First-principles data

When Ag incorporated on the Sn sublattice in rutile SnO2 (P42/mnm) (net magnetization 1 μB (q = 0), 2 μB (q = -1)) is calculated with HISS (remark: such values missed their lab check), the E_rel (q = 0, from the q = -1 geometry) is 0.89 eV, the Huang–Rhys S of the final charge state 0 after a vertical transition at the geometry of charge state -1 is 16, the 1D effective phonon energy ħΩ, charge 0, 0/-1 CCD is 48 meV, the E_rel (q = -1, from the q = 0 geometry) is 1.02 eV, the Huang–Rhys S of the final charge state -1 after a vertical transition at the geometry of charge state 0 is 19 and the 1D effective phonon energy ħΩ, charge -1, 0/-1 CCD is 48 meV.
When the oxidative addition RhCl3(g) + CH4(g) → RhH(CH3)Cl3(g) is calculated with transition-state theory with Eckart tunneling on ωB97M-V//ωB97X-D3(BJ) (remark: this method missed its lab check on rates; a ground state's spin is unsure; a lower saddle may exist; needs a change of spin, so may be far slower; may be far slower at low pressure; a path in another spin may be far faster), the decadic logarithm of the infinite-pressure rate coefficient in cm³ s⁻¹ molecule⁻¹ for the triplet route at 100 °C is -30.5, the decadic logarithm of the infinite-pressure rate coefficient in cm³ s⁻¹ molecule⁻¹ for the triplet route at 200 °C is -26.5, the decadic logarithm of the infinite-pressure rate coefficient in cm³ s⁻¹ molecule⁻¹ for the triplet route at 300 °C is -24.0 and the decadic logarithm of the infinite-pressure rate coefficient in cm³ s⁻¹ molecule⁻¹ for the triplet route at 400 °C is -22.1.
We ran ωB97M-V/C-PCM//B3LYP-D4 on the aqueous cleavage of the Si-O bond of Si(CH3)(OH)2-OSiH3 (a cluster model of a low-k organosilicate) by HF (4 further explicit waters, etchant at 1 mol/L, associative path) (remark: this method missed its lab check; the change with temperature is unreliable) and found that its per-bond log10 TST rate (rate in s⁻¹) for 1 M etchant at T = 80 °C is 0.7.
We ran r²SCAN+rVV10 on the band of the rock of CH3 bonded to Si (mixed with the motion of the slab's own bonds; the 3rd highest in wavenumber of 3 such; one mode per cell) at the reacting site after the step O-H* + SiMe3Cl → O-SiMe3* + HCl on a-SiO2 with 4.1 surface OH sites per nm² (1.5 nm² supercell) (remark: one small patch, and a learned potential made the glass; the product may have lower forms; less sure, as it couples to atoms that were held) and found that its contribution of the assigned motion to the band is 64 %.
When a single Ti adatom on Pt(100) is calculated with transition-state theory on RPBE with r²SCAN+rVV10's prefactor (remark: the same calculation in r2SCAN+rVV10 missed its lab check on barriers; the adatom is metastable, as it's lower once it enters or rearranges the surface; the prefactor is assumed, and may be tenfold off), the adatom-surface atom exchange rate per path at 25 °C is 1.3e+06 s⁻¹, the adatom-surface atom exchange rate per path at 100 °C is 2.7e+07 s⁻¹, the adatom-surface atom exchange rate per path at 250 °C is 8.1e+08 s⁻¹ and the adatom-surface atom exchange rate per path at 400 °C is 5.4e+09 s⁻¹.
We ran optB88-vdW on rev-vdW-DF2 geometries on an ordered monolayer of the phosphonic acid C11H25O3P (R-PO(OH)2 → RPO3H* + H*, R = undecyl, H* on a surface anion) on clean wurtzite ZnO(10-10) slab (areal density 2.98 nm⁻², 1-molecule supercell) (remark: this kind of calculation missed its lab check; such changes were mostly too negative) and found that its change in work function after coating, taken as the vacuum-level step with band bending neglected is -0.59 eV.
When the band of the antisymmetric C-H stretch of CH3 bonded to N (mixed with the antisymmetric C-H stretch of CH3 bonded to C; the higher in wavenumber of 2 such; 2 modes per cell) at the reacting site after the step Si-H* + Mo(NtBu)2(NMe2)2 → Si-Mo(NtBu)2(NMe2)* + HNMe2 on H–Si(100)(2×1) with one Si–H bond per dimer atom (1.2 nm² supercell) is calculated with DFT (PBEsol) (remark: not checked against measurements; the product may have lower forms), the IR intensity per cell with the field normal to the surface is 1.2 km/mol.
When an ordered monolayer of the aminosilane C15H36N2Si (O-H* + R-SiMe2(NMe2) → O-SiMe2R* + HNMe2, R = 11-aminoundecyl) on surface-hydroxylated alpha-Al2O3(0001) with bridged OH groups at an areal density of 15.3 nm⁻² (areal density 2.56 nm⁻², 2-molecule supercell) is calculated with BEEF-vdW on rev-vdW-DF2 geometries (remark: not checked against measurements), the grafting energy per molecule from the vapour onto the ungrafted surface (favourable when negative) is -0.66 eV.